formula, space group, case, functional, remark, result
C1 Mn1 N2, P63/mmc, -, SevenNet-l3i5 (machine-learned potential), not the ground state, elastic stiffness constant C44 2.87 GPa; Hill-averaged Poisson ratio 0.387
As4 Fe2 Mn1 Mo1, Pm, -, HSE06, -, density of electronic states g(E) within roughly 0.2 eV on either side of the Fermi level 0.240 states/eV per atom; spin polarisation in the vicinity of the Fermi level 47.30 %; largest atomic spin magnetic moment 4.048 Bohr magnetons
Co4 In3 Mn1, R-3m, -, PBEsol, -, magnetic moment 0.67 Bohr magnetons per atom
S5 Sn6, C2/m, -, r²SCAN, -, density of electronic states g(E) within roughly 0.4 eV on either side of the Fermi level 0.264 states/eV per atom
AgTlS2, Amm2, -, PET-OMat-S (machine-learned potential), -, V/N 26.6 Å³ per atom
Bi2 O8 Sr3, R-3m, -, r²SCAN, -, V/N 17.0 Å³ per atom
C28H14O6, P21/c, at 4 GPa, LDA, -, directionally averaged hole effective mass (harmonic mean) 1.739 mₑ
C6 Cl4 S4, P21/c, "uniaxial [001] strain of +2.4%, laterally clamped", r2SCAN+D3(BJ), -, directionally averaged hole effective mass (harmonic mean) 2.856 mₑ; strain-induced change in total energy 0.311 meV/atom; σ_uniaxial (tensile > 0) 0.237 GPa
C10 Hg1 Mn2 O10, P-1, at 1.5 GPa, r2SCAN+rVV10, -, electron effective mass m* 2.28 mₑ
Fe1 Ge1 Mn1, Pmmn, "ε_biax = +2.4% in the (001) plane, all other strains zero", LDA, -, density of electronic states g(E) within roughly 0.2 eV on either side of the Fermi level 0.682 states/eV per atom; spin polarisation in the vicinity of the Fermi level -33.09 %; largest atomic spin magnetic moment 2.620 Bohr magnetons; magneto-crystalline anisotropy energy per atom (positive values indicate an easy axis) -0.071 meV/atom; uniaxial magnetocrystalline anisotropy constant K_u (positive for easy axis) -0.893 MJ/m³; m_L (most magnetic element) 0.038 Bohr magnetons
Co3 Ni2 Pt6 Rh1, I4/mmm, -, HISS, doubtful: the cell isn't fully relaxed, computed energy gap 0.00 eV
Na2LaYS4, I-4m2, -, r²SCAN, -, formation energy per atom -2.13 eV/atom